According to r²SCAN, interstitial F (Fᵢ) diffusion in pentatitanium trisilicide (P6₃/mcm) (highest saddle point on the [001] migration path, F adjacent to 3 Ti) (remark: rough, from a coarse k-mesh) has a trace of the relaxation volume tensor of 9.6 Å3.
At the DD-r²SCAN level, a pair made of a F atom occupying an O lattice site and an Y atom occupying a Zr lattice site in zircon-type ZrSiO₄ (minimum-energy configuration at every charge state) (remark: not checked against measurements) shows a V_rel (q = 0) of 8.0 Å3, a rate of change of formation energy with (001) in-plane biaxial tensile strain at charge 0 of -142 meV/%, a lowest slope of formation energy vs. tensile strain among defect orientations, uniaxial stress along [100], charge 0 of -82 meV/% and a maximum ∂E_form/∂ε over orientations, uniaxial tension along [100] with lateral relaxation, charge state 0 of -53 meV/%.
At the HSE level, an Au atom occupying a Sn lattice site in rutile stannic oxide (minimum-energy configuration at every charge state) (remark: not checked against measurements) shows a trace of the relaxation volume tensor for q = +1, E_F at the VBM of -3.7 Å3, a relaxation volume of the defect with charge +1, electron chemical potential at the CBM of 5.2 Å3, a biaxial strain coefficient of the formation energy ((001) plane, tensile strain positive) in charge state +1, Fermi energy at the valence-band maximum of 77 meV/% and a linear coefficient of E_f(ε) for uniaxial stress in the [100] direction, ε > 0 in tension, charge state +1, ε_F at the VBM of 16 meV/%.
According to r²SCAN, a pair made of a Hf atom occupying an Al lattice site and a Zr atom occupying an Al lattice site in α-aluminium oxide (R3̄c) (minimum-energy configuration at every charge state) (remark: not checked against measurements) has a trace of the relaxation volume tensor for q = +1, E_F at the VBM of 21.8 Å3 and a relaxation volume of the defect with charge +1, electron chemical potential at the CBM of 29.8 Å3.
According to DD-r²SCAN, a pair made of a Na atom occupying a Mg lattice site and a Ti atom occupying a Mg lattice site in magnesia (Fm3̄m) (minimum-energy configuration at every charge state) (remark: not checked against measurements) has a V_rel (q = 0) of 6.1 Å3.
At the DD-r²SCAN level, a pair made of a La atom occupying a Hf lattice site and an Y atom occupying a Zr lattice site in hafnium zirconate (Pc) (ordered phase of the alloy, minimum-energy defect configuration at each q) (remark: not checked against measurements) shows a V_rel (q = 0) of 20.7 Å3, a rate of change of formation energy with (001) in-plane biaxial tensile strain at charge 0 of -316 meV/% and a strain derivative of the defect formation energy under uniaxial tension along [100], charge state 0 of -101 meV/%.
According to r²SCAN, Zr on Ga's site next to interstitial H in beta-Ga2O3 (C2/m) (in its lowest form at each charge) (remark: the pair may not be bound; not checked against measurements) has a trace of the relaxation volume tensor for q = +2, E_F at the VBM of 11.5 Å3, a relaxation volume of the defect with charge +2, electron chemical potential at the CBM of 25.9 Å3, a biaxial strain coefficient of the formation energy ((001) plane, tensile strain positive) in charge state +2, Fermi energy at the valence-band maximum of -174 meV/% and a linear coefficient of E_f(ε) for uniaxial stress in the [100] direction, ε > 0 in tension, charge state +2, ε_F at the VBM of -31 meV/%.
At the r²SCAN level, a Ti atom occupying an Y lattice site in cubic yttrium(III) oxide (Ia3̄) (minimum-energy configuration at every charge state) (remark: not checked against measurements) shows a V_rel (q = 0) of -10.8 Å3.
According to HSE, a pair made of an Al atom occupying a Si lattice site and a F atom occupying an O lattice site in hafnium orthosilicate (I4₁/amd) (minimum-energy configuration at every charge state) (remark: not checked against measurements) has a trace of the relaxation volume tensor for q = +1, E_F at the VBM of 5.1 Å3 and a relaxation volume of the defect with charge +1, electron chemical potential at the CBM of 9.0 Å3.
At the GGA-PBEsol level, a pair made of a W atom occupying a Ge lattice site and a Ge vacancy in rutile germanium oxide (P4₂/mnm) (most stable configuration on the diffusion path) (remark: not checked against measurements) shows a trace of the relaxation volume tensor for q = -2, E_F at the VBM of 11.0 Å3 and a relaxation volume of the defect with charge -2, electron chemical potential at the CBM of -5.5 Å3.
According to r²SCAN, a pair made of C at a substitutional site and S at a substitutional site in diamond cubic elemental silicon (Fd3̄m) (minimum-energy configuration at every charge state) has a trace of the relaxation volume tensor for q = +1, E_F at the VBM of -16.5 Å3, a relaxation volume of the defect with charge +1, electron chemical potential at the CBM of -19.3 Å3, a biaxial strain coefficient of the formation energy ((001) plane, tensile strain positive) in charge state +1, Fermi energy at the valence-band maximum of 126 meV/%, a minimum ∂E_form/∂ε over orientations, uniaxial tension along [110] with lateral relaxation, charge state +1, Fermi level at E_v of -10 meV/% and a formation energy change per unit tensile strain under [110] uniaxial stress, highest value over orientations, q = +1, E_F at the valence band maximum of 128 meV/%.
According to DD-r²SCAN, a pair made of a N atom occupying an O lattice site and a Si atom occupying a La lattice site in hexagonal lanthanum(III) oxide (minimum-energy configuration at every charge state) (remark: not checked against measurements) has a trace of the relaxation volume tensor for q = -2, E_F at the VBM of 6.9 Å3, a relaxation volume of the defect with charge -2, electron chemical potential at the CBM of 6.0 Å3, a biaxial strain coefficient of the formation energy ((001) plane, tensile strain positive) in charge state -2, Fermi energy at the valence-band maximum of -59 meV/%, a minimum ∂E_form/∂ε over orientations, uniaxial tension along [100] with lateral relaxation, charge state -2, Fermi level at E_v of -24 meV/% and a formation energy change per unit tensile strain under [100] uniaxial stress, highest value over orientations, q = -2, E_F at the valence band maximum of -2 meV/%.
According to r²SCAN, a pair made of a Li atom occupying a Be lattice site and a Be vacancy in wurtzite beryllia (minimum-energy configuration at every charge state) (remark: not checked against measurements) has a V_rel (q = 0) of 6.7 Å3, a rate of change of formation energy with (001) in-plane biaxial tensile strain at charge 0 of -167 meV/%, a lowest slope of formation energy vs. tensile strain among defect orientations, uniaxial stress along [100], charge 0 of -64 meV/% and a maximum ∂E_form/∂ε over orientations, uniaxial tension along [100] with lateral relaxation, charge state 0 of -61 meV/%.
At the HSE level, a pair made of an Y atom occupying a Ca lattice site and a F vacancy in calcium difluoride (Fm3̄m) (minimum-energy configuration at every charge state) (remark: not checked against measurements) shows a V_rel (q = 0) of 2.8 Å3, a rate of change of formation energy with (001) in-plane biaxial tensile strain at charge 0 of -22 meV/%, a lowest slope of formation energy vs. tensile strain among defect orientations, uniaxial stress along [110], charge 0 of -10 meV/% and a maximum ∂E_form/∂ε over orientations, uniaxial tension along [110] with lateral relaxation, charge state 0 of -2 meV/%.
At the DD-r²SCAN level, a pair made of an Al atom occupying an In lattice site and a Si atom occupying an In lattice site in c-indium sesquioxide (minimum-energy configuration at every charge state) (remark: not checked against measurements) shows a trace of the relaxation volume tensor for q = +1, E_F at the VBM of -17.7 Å3, a relaxation volume of the defect with charge +1, electron chemical potential at the CBM of -12.0 Å3, a minimum dE_f/dε over defect orientations for biaxial tensile strain in the (001) plane, q = +1, E_F at the VBM of 133 meV/%, a (dE_f/dε_∥)_max over orientations, (001) biaxial strain, tension positive, q = +1, E_F = E_VBM of 297 meV/%, a minimum ∂E_form/∂ε over orientations, uniaxial tension along [110] with lateral relaxation, charge state +1, Fermi level at E_v of -17 meV/% and a formation energy change per unit tensile strain under [110] uniaxial stress, highest value over orientations, q = +1, E_F at the valence band maximum of 144 meV/%.
At the r²SCAN level, a pair made of a Hf atom occupying an Al lattice site and a N vacancy in wurtzite aluminium nitride (P6₃mc) (minimum-energy configuration at every charge state) (remark: not checked against measurements) shows a V_rel (q = 0) of 5.7 Å3, a rate of change of formation energy with (001) in-plane biaxial tensile strain at charge 0 of -142 meV/%, a lowest slope of formation energy vs. tensile strain among defect orientations, uniaxial stress along [100], charge 0 of -89 meV/% and a maximum ∂E_form/∂ε over orientations, uniaxial tension along [100] with lateral relaxation, charge state 0 of -32 meV/%.
According to HSE, a Nb atom occupying a Ga lattice site in zincblende gallium(III) arsenide (minimum-energy configuration at every charge state) has a trace of the relaxation volume tensor for q = +1, E_F at the VBM of 9.0 Å3, a relaxation volume of the defect with charge +1, electron chemical potential at the CBM of 27.7 Å3, a minimum dE_f/dε over defect orientations for biaxial tensile strain in the (001) plane, q = +1, E_F at the VBM of -56 meV/%, a (dE_f/dε_∥)_max over orientations, (001) biaxial strain, tension positive, q = +1, E_F = E_VBM of -27 meV/%, a minimum ∂E_form/∂ε over orientations, uniaxial tension along [110] with lateral relaxation, charge state +1, Fermi level at E_v of -28 meV/% and a formation energy change per unit tensile strain under [110] uniaxial stress, highest value over orientations, q = +1, E_F at the valence band maximum of -13 meV/%.
According to r²SCAN, a tellurium–zinc divacancy in zincblende zinc telluride (minimum-energy configuration at every charge state) (remark: not checked against measurements) has a trace of the relaxation volume tensor for q = -2, E_F at the VBM of -32.5 Å3, a relaxation volume of the defect with charge -2, electron chemical potential at the CBM of -64.9 Å3, a minimum dE_f/dε over defect orientations for biaxial tensile strain in the (001) plane, q = -2, E_F at the VBM of 68 meV/%, a (dE_f/dε_∥)_max over orientations, (001) biaxial strain, tension positive, q = -2, E_F = E_VBM of 139 meV/%, a minimum ∂E_form/∂ε over orientations, uniaxial tension along [110] with lateral relaxation, charge state -2, Fermi level at E_v of 25 meV/% and a formation energy change per unit tensile strain under [110] uniaxial stress, highest value over orientations, q = -2, E_F at the valence band maximum of 101 meV/%.
According to DD-r²SCAN, F on O's site next to Ga on Zr's site in monoclinic ZrO2 (P21/c) (in its lowest form at each charge) (remark: not checked against measurements) has a trace of the relaxation volume tensor for q = -2, E_F at the VBM of 15.2 Å3, a relaxation volume of the defect with charge -2, electron chemical potential at the CBM of 14.6 Å3, a biaxial strain coefficient of the formation energy ((001) plane, tensile strain positive) in charge state -2, Fermi energy at the valence-band maximum of -200 meV/% and a linear coefficient of E_f(ε) for uniaxial stress in the [100] direction, ε > 0 in tension, charge state -2, ε_F at the VBM of -162 meV/%.
At the r²SCAN level, an interstitial I atom in ruthenium monoaluminide (Pm3̄m) (another low site, I takes a site of Al and pushes that atom out, I next to 7 Ru and 5 Al, host Al/Ru displaced off the lattice sites, 0.13 Å from the nearest ideal Al site) (remark: rough, from a coarse k-mesh) shows a trace of the relaxation volume tensor of 33.8 Å3.
At the r²SCAN level, interstitial B in Mo3Si (Pm-3n) (most stable site, B next to 1 Si and 4 Mo) (remark: rough, from a coarse k-mesh) shows a trace of the relaxation volume tensor of 10.9 Å3.
According to HSE, a pair made of a C-on-Si antisite and a C-on-Si antisite in 3C-carborundum (minimum-energy configuration at every charge state) (remark: the pair may not be bound; not checked against measurements) has a V_rel (q = 0) of -19.8 Å3, a min. slope of formation energy vs. (001) biaxial tensile strain across orientational variants of the defect, charge 0 of 371 meV/%, a (dE_f/dε_∥)_max over orientations, (001) biaxial strain, tension positive, q = 0 of 400 meV/%, a lowest slope of formation energy vs. tensile strain among defect orientations, uniaxial stress along [110], charge 0 of 196 meV/% and a maximum ∂E_form/∂ε over orientations, uniaxial tension along [110] with lateral relaxation, charge state 0 of 215 meV/%.
According to HSE, a pair made of a Mg atom occupying an Al lattice site and an O vacancy in rhombohedral lanthanum aluminum oxide (R3̄c) (minimum-energy configuration at every charge state) (remark: rough, as the host's stress is far from linear; not checked against measurements) has a trace of the relaxation volume tensor for q = +1, E_F at the VBM of 4.9 Å3, a relaxation volume of the defect with charge +1, electron chemical potential at the CBM of 3.4 Å3, a biaxial strain coefficient of the formation energy ((001) plane, tensile strain positive) in charge state +1, Fermi energy at the valence-band maximum of -88 meV/%, a minimum ∂E_form/∂ε over orientations, uniaxial tension along [100] with lateral relaxation, charge state +1, Fermi level at E_v of -26 meV/% and a formation energy change per unit tensile strain under [100] uniaxial stress, highest value over orientations, q = +1, E_F at the valence band maximum of -10 meV/%.
According to DD-r²SCAN, Os on Ga's site in wurtzite GaN (P63mc) (in its lowest form at each charge) (remark: not checked against measurements) has a trace of the relaxation volume tensor for q = +1, E_F at the VBM of 3.8 Å3, a relaxation volume of the defect with charge +1, electron chemical potential at the CBM of 9.8 Å3, a biaxial strain coefficient of the formation energy ((001) plane, tensile strain positive) in charge state +1, Fermi energy at the valence-band maximum of -129 meV/% and a linear coefficient of E_f(ε) for uniaxial stress in the [100] direction, ε > 0 in tension, charge state +1, ε_F at the VBM of -43 meV/%.